HSE predicts that Tl_Zr in glassy O66.67Zr33.33 (mean over sites) (remark: this method missed its lab check; a learned potential made the glass) has a vertical level above valence band (charge -2 to -1) of 2.23 eV, a vertical level below conduction band (charge -2 to -1) of 2.98 eV, a vertical level above valence band (charge -2 to -3) of 4.20 eV, a vertical level below conduction band (charge -2 to -3) of 1.01 eV, a vertical level above valence band (charge -3 to -2) of 1.60 eV and a vertical level below conduction band (charge -3 to -2) of 3.61 eV.